DFT results

Compound & Symmetry & Functional & Net moment [μB per atom] & experiment \\
\hline
rhombohedral Cs₃LiPa₃Se₈ & R3̄m & r²SCAN+rVV10 & 0.20 & - \\
orthorhombic TaVMn & Imma & r2SCAN meta-GGA & 0.00 & - \\
La2CoAg & P21/m & r2SCAN meta-GGA & 0.00 & - \\
Sr2AgNpS5 & Cmc21 & r2SCAN meta-GGA & 0.00 & - \\
inverse weberite MnGaF₅·2H₂O & - & r²SCAN+U & 0.00 & - \\
CaBiCr2O8 & F222 & r²SCAN+U & 0.08 & - \\
V5Ir2Pt4 & Pbam & r2SCAN meta-GGA & 0.00 & - \\
orthorhombic MnIn₂O₅ & Pnma & r²SCAN+U & 0.00 & - \\
monoclinic Ga₃Pu(BO₃)₄ & C2 & r²SCAN+U & 0.25 & - \\
monoclinic Tl₃MnSb₂Te₆ & C2/m & r²SCAN+rVV10 & 0.35 & - \\
AgPuCl6 & R-3 & r²SCAN+rVV10 & 0.38 & - \\
La6Co2Ga & Immm & r2SCAN meta-GGA & 0.00 & - \\
monoclinic Li₄CrMoO₆ & C2 & r²SCAN+U & 0.00 & - \\
rhombohedral Zr₂V₂Co₁₅ & R3̄m & r2SCAN meta-GGA & 1.13 & - \\
trigonal Gd₂SiAt₂ & P3̄m1 & r²SCAN+rVV10 & 0.00 & - \\
triclinic C₃₂H₂₈Br₂CuN₄ & P1̄ & r²SCAN+rVV10 & 0.01 & - \\
Ta5Fe6Al & Immm & r2SCAN meta-GGA & 0.00 & - \\
Rb4CuCd3F12 & I4/mmm & r2SCAN meta-GGA & 0.05 & - \\
triclinic K₂FeNp₃O₁₂ & P1̄ & r²SCAN+U & 0.39 & - \\
tetragonal La₃ScIn₄ & P4/mmm & r2SCAN meta-GGA & 0.00 & - \\
hexagonal LaCo₃Cu₂ & P6/mmm & r2SCAN meta-GGA & 0.00 & - \\
tetragonal MoCo₃Ni₄ & I4/mmm & r2SCAN meta-GGA & 0.86 & - \\
CrNi6Al & P4/mmm & r2SCAN meta-GGA & 0.17 & - \\
CoPd3 & I4/mmm & r2SCAN meta-GGA & 0.79 & CoPd3 (phase not stated): saturation moment per atom = 0.85 μB (extrapolated to 0 K and infinite field, magnetic induction) \\